Relaxed structures from a DFT study of NH2 adsorbed on GaN(10-10), with one OH on each top Ga and one H on each top N

They can include metastable forms and reference structures, such as a clean host or a free molecule. Learned potentials proposed many of the starting structures, and made any amorphous part.

A slab (Ga48H26N49O12, net moment 1 μB), relaxed in r2SCAN+rVV10 with the first 66 atoms held:
135
Lattice="10.8451 0 0 -4.9375 9.0948 0 0 0 31" pbc="T T F"
H 3.904 1.335 5
H 6.695 2.85 5.001
H -1.358 4.366 5.001
H 1.434 5.881 5.001
H 4.227 7.397 5
H -3.826 8.913 5
O 1.875 0.175 5.474
O 4.667 1.692 5.474
O 7.458 3.207 5.474
O -0.595 4.723 5.474
O 2.197 6.238 5.474
O 4.99 7.754 5.474
H 8.355 1.286 6.27
H 0.302 2.801 6.27
H 3.094 4.317 6.27
H 5.886 5.833 6.27
H -2.167 7.349 6.27
H 0.626 8.865 6.27
Ga 1.416 0.73 7.147
Ga 4.208 2.245 7.147
Ga 7 3.761 7.147
Ga -1.053 5.277 7.147
Ga 1.739 6.793 7.147
Ga 4.531 8.308 7.147
N 8.535 0.926 7.213
N 0.482 2.442 7.213
N 3.275 3.957 7.213
N 6.067 5.473 7.213
N -1.986 6.989 7.213
N 0.806 8.505 7.213
Ga 6.812 0.773 8.089
N 3.098 0.956 8.089
Ga -1.241 2.288 8.089
N 5.89 2.471 8.09
Ga 1.551 3.804 8.089
N -2.163 3.987 8.09
Ga 4.343 5.32 8.089
N 0.629 5.503 8.089
Ga -3.71 6.836 8.089
N 3.421 7.019 8.089
Ga -0.918 8.352 8.089
N -4.632 8.535 8.089
Ga 0.002 0.001 9.917
N 7.124 0.199 9.915
Ga 2.794 1.516 9.917
N -0.929 1.715 9.915
Ga 5.586 3.032 9.918
N 1.863 3.231 9.915
Ga -2.467 4.548 9.918
N 4.656 4.747 9.915
Ga 0.325 6.064 9.917
N -3.397 6.262 9.915
Ga 3.117 7.58 9.917
N -0.605 7.778 9.915
Ga 5.424 0.001 10.837
N 1.702 0.199 10.839
Ga 8.216 1.518 10.838
N 4.494 1.715 10.839
Ga 0.163 3.033 10.837
N 7.285 3.231 10.84
Ga 2.955 4.549 10.837
N -0.767 4.746 10.839
Ga 5.747 6.064 10.838
N 2.025 6.262 10.839
Ga -2.306 7.58 10.837
N 4.817 7.778 10.839
Ga 1.399 0.759 12.672
N 8.523 0.956 12.664
Ga 4.188 2.273 12.671
N 0.471 2.474 12.669
Ga 6.982 3.793 12.669
N 3.256 3.986 12.668
Ga -1.07 5.309 12.672
N 6.05 5.503 12.664
Ga 1.719 6.822 12.672
N -1.997 7.023 12.672
Ga 4.512 8.338 12.67
N 0.787 8.533 12.671
Ga 6.821 0.759 13.58
N 3.098 0.955 13.597
Ga -1.231 2.275 13.582
N 5.891 2.472 13.585
Ga 1.559 3.792 13.596
N -2.161 3.987 13.59
Ga 4.349 5.305 13.584
N 0.628 5.506 13.603
Ga -3.704 6.823 13.581
N 3.421 7.018 13.59
Ga -0.908 8.337 13.607
N -4.633 8.536 13.591
Ga -0.008 0.017 15.417
N 7.133 0.198 15.399
Ga 2.785 1.528 15.423
N -0.925 1.717 15.408
Ga 5.58 3.049 15.406
N 1.863 3.229 15.429
Ga -2.476 4.565 15.412
N 4.653 4.742 15.408
Ga 0.319 6.081 15.432
N 7.445 6.256 15.399
Ga 3.111 7.593 15.415
N -0.604 7.78 15.453
N 1.712 0.17 16.286
Ga 8.233 1.489 16.339
N 4.516 1.687 16.282
N 7.303 3.2 16.284
N -0.757 4.723 16.299
Ga 5.763 6.029 16.348
N 2.047 6.231 16.304
N 4.836 7.744 16.288
Ga 0.169 3.006 16.355
Ga 2.975 4.515 16.364
Ga -2.315 7.548 16.365
Ga 0.521 9.075 16.368
H 1.55 0.49 17.247
H 4.321 2.051 17.22
H 7.096 3.545 17.227
H -0.957 5.057 17.248
H 1.858 6.587 17.247
H 4.638 8.087 17.233
O 8.468 0.807 18.015
O 0.322 2.328 18.04
O 3.251 3.837 18.041
O 5.963 5.331 18.018
O -2.238 6.801 18.026
O 0.944 8.533 18.058
H 1.78 8.947 18.332
H 6.72 5.761 18.445
H 9.193 1.251 18.476
H 3.992 4.3 18.46
H 0.996 2.785 18.556
H -2.026 7.485 18.675
N 3.332 0.555 19.036
H 4.328 0.318 19.156
H 3.257 1.554 19.26

A slab (Ga48H26N49O12, net moment 1 μB), relaxed in r2SCAN+rVV10 with the first 66 atoms held:
135
Lattice="10.8451 0 0 -4.9375 9.0948 0 0 0 31" pbc="T T F"
H 3.904 1.335 5
H 6.695 2.85 5.001
H -1.358 4.366 5.001
H 1.434 5.881 5.001
H 4.227 7.397 5
H -3.826 8.913 5
O 1.875 0.175 5.474
O 4.667 1.692 5.474
O 7.458 3.207 5.474
O -0.595 4.723 5.474
O 2.197 6.238 5.474
O 4.99 7.754 5.474
H 8.355 1.286 6.27
H 0.302 2.801 6.27
H 3.094 4.317 6.27
H 5.886 5.833 6.27
H -2.167 7.349 6.27
H 0.626 8.865 6.27
Ga 1.416 0.73 7.147
Ga 4.208 2.245 7.147
Ga 7 3.761 7.147
Ga -1.053 5.277 7.147
Ga 1.739 6.793 7.147
Ga 4.531 8.308 7.147
N 8.535 0.926 7.213
N 0.482 2.442 7.213
N 3.275 3.957 7.213
N 6.067 5.473 7.213
N -1.986 6.989 7.213
N 0.806 8.505 7.213
Ga 6.812 0.773 8.089
N 3.098 0.956 8.089
Ga -1.241 2.288 8.089
N 5.89 2.471 8.09
Ga 1.551 3.804 8.089
N -2.163 3.987 8.09
Ga 4.343 5.32 8.089
N 0.629 5.503 8.089
Ga -3.71 6.836 8.089
N 3.421 7.019 8.089
Ga -0.918 8.352 8.089
N -4.632 8.535 8.089
Ga 0.002 0.001 9.917
N 7.124 0.199 9.915
Ga 2.794 1.516 9.917
N -0.929 1.715 9.915
Ga 5.586 3.032 9.918
N 1.863 3.231 9.915
Ga -2.467 4.548 9.918
N 4.656 4.747 9.915
Ga 0.325 6.064 9.917
N -3.397 6.262 9.915
Ga 3.117 7.58 9.917
N -0.605 7.778 9.915
Ga 5.424 0.001 10.837
N 1.702 0.199 10.839
Ga 8.216 1.518 10.838
N 4.494 1.715 10.839
Ga 0.163 3.033 10.837
N 7.285 3.231 10.84
Ga 2.955 4.549 10.837
N -0.767 4.746 10.839
Ga 5.747 6.064 10.838
N 2.025 6.262 10.839
Ga -2.306 7.58 10.837
N 4.817 7.778 10.839
Ga 1.399 0.761 12.672
N 8.519 0.956 12.664
Ga 4.187 2.275 12.672
N 0.472 2.476 12.672
Ga 6.981 3.791 12.671
N 3.255 3.986 12.671
Ga -1.07 5.306 12.672
N 6.054 5.504 12.664
Ga 1.719 6.821 12.671
N -1.998 7.021 12.669
Ga 4.513 8.34 12.668
N 0.787 8.533 12.668
Ga 6.818 0.758 13.583
N 3.097 0.959 13.603
Ga -1.235 2.276 13.581
N 5.889 2.47 13.591
Ga 1.561 3.79 13.607
N -2.164 3.989 13.591
Ga 4.352 5.307 13.58
N 0.629 5.503 13.597
Ga -3.7 6.823 13.582
N 3.422 7.019 13.585
Ga -0.91 8.339 13.595
N -4.63 8.535 13.589
Ga -0.008 0.018 15.412
N 7.121 0.195 15.407
Ga 2.787 1.534 15.432
N 9.914 1.709 15.398
Ga 5.58 3.046 15.415
Ga -2.477 4.564 15.417
N 4.664 4.746 15.4
Ga 0.316 6.076 15.423
N -3.394 6.265 15.408
Ga 3.111 7.597 15.406
N -0.606 7.777 15.428
N 1.865 3.233 15.453
N 1.712 0.176 16.3
Ga 8.232 1.482 16.348
N 4.516 1.684 16.304
N 7.305 3.197 16.288
N -0.757 4.718 16.286
Ga 5.765 6.037 16.339
N 2.046 6.235 16.282
N 4.834 7.747 16.285
Ga 0.154 3.001 16.365
Ga 2.989 4.528 16.369
Ga -2.3 7.554 16.355
Ga 0.507 9.062 16.363
H 1.512 0.51 17.248
H 4.327 2.039 17.248
H 7.107 3.54 17.233
H -0.921 5.04 17.246
H 1.851 6.599 17.22
H 4.628 8.093 17.228
O 8.434 0.785 18.018
O 0.231 2.259 18.028
O 5.998 5.356 18.015
O -2.142 6.877 18.04
O 0.782 8.383 18.039
O 3.413 3.989 18.059
H 4.25 4.403 18.33
H 9.191 1.216 18.443
H 6.723 5.799 18.477
H 1.521 8.845 18.461
H -1.465 7.335 18.553
H 0.437 2.949 18.673
N 0.864 5.088 19.048
H 1.863 4.86 19.16
H 0.782 6.087 19.27
